r²SCAN+rVV10 gives C7H10CuN2O6 (P-1) an E above hull of 219 meV atom⁻¹, a cohesive energy of 4.68 eV per atom and a ρ of 2.07 g/cm³.